First-principles data

| crystal | symmetry | case | functional | remark | result |
|---|---|---|---|---|---|
| GaAlB₂AsP₃ | Pm, no. 6 | - | GGA-PBEsol | doubtful | ⟨ε∞⟩ 10.65; directionally averaged long-wavelength refractive index 3.263 |
| Hf₃Fe₂Ni | P4/mmm, no. 123 | +3% uniaxial strain parallel to [100] | GGA-PBEsol | - | calculated VBM–CBM gap 0.0 eV |
| AgCu₇ | P4/mmm, no. 123 | - | r²SCAN | - | V/N 12 Å³ per atom |
| CsKSe | P4/nmm, no. 129 | cell parameters taken from CsKS | GGA-PBEsol | - | calculated direct band gap 2.376 eV |
| KSr₂O₆I | R-3, no. 148 | - | r²SCAN | - | lowest zone-center optical phonon frequency (negative if imaginary) 94.59 cm⁻¹; ⟨ε∞⟩ 3.077; directionally averaged long-wavelength refractive index 1.754; optical anisotropy Δn (ne − no) 0.008 |
| La3In2Ga | P-3m1 | +1.5% uniaxial strain along [11-20] | HSE | - | V/N 30 Å³ per atom |
| BaLa₃Pd | I4mm, no. 107 | - | GGA-PBEsol | - | formation energy from the elements -0.1 eV per atom |
| La₄Mg₃Ga | R-3m, no. 166 | at p = 3 GPa | r²SCAN | - | ΔV/V -6.843 % |
| GeS₂ (germanium disulfide) | Pna2₁, no. 33 | - | HSE | - | calculated direct band gap 3.554 eV |
| Cd₃Zn₃S₂Se₄ | P3m1, no. 156 | - | PET-OMat-S (machine-learned potential) | - | lowest zone-center optical phonon frequency (negative if imaginary) 26.38 cm⁻¹; isotropic average of the lattice thermal conductivity tensor at 300 K 4.425 W/mK; phonon thermal conductivity κph in the plane normal to c at 300 K 4.405 W/mK; lattice thermal conductivity in the c direction at 300 K 4.463 W/mK; isotopically pure lattice thermal conductivity κ_pure at 300 K, averaged over x, y and z 4.514 W/mK |
| GaAlN₂ | P4/nmm, no. 129 | at p = 2.5 GPa | SCAN0 | - | calculated VBM–CBM gap 4.6 eV |
| Y₂AsTe | R-3m, no. 166 | - | PET-MAD-S 1.6 (machine-learned potential) | - | lowest zone-center optical phonon frequency (negative if imaginary) 104.3 cm⁻¹ |